Simulation summary

tetragonal (P42/nmc) ZrO2 co-doped with 9.38 at.% Y and 9.38 at.% V (cation basis), cell and ions relaxed to zero stress, single Zr26Y3V3O64 SQS cell
functional: DFT (PBEsol)
remark: the same calculation in r2SCAN+rVV10 missed its lab check
mean static permittivity (at fixed strain): 39.1
lowest principal static permittivity (at fixed strain): 26.2
middle principal static permittivity (at fixed strain): 39.7
highest principal static permittivity (at fixed strain): 51.3

HfO2 in the tetragonal P42/nmc phase with 12.5% silicon substitution on the cation sublattice, cell and ions relaxed to zero stress, single Hf28Si4O64 SQS cell
functional: DFT (PBEsol)
remark: the same calculation in r2SCAN+rVV10 missed its lab check; the tetragonal cell is distorted, and is tetragonal only on average; the cell is held, and may deform if free
mean static permittivity (at fixed strain): 26.9
lowest principal static permittivity (at fixed strain): 17.8
middle principal static permittivity (at fixed strain): 26.0
highest principal static permittivity (at fixed strain): 37.0